NbPtAu (Cmcm) was studied in DFT-PBEsol, where its θ_D from the mean sound velocity equals 306.3 K.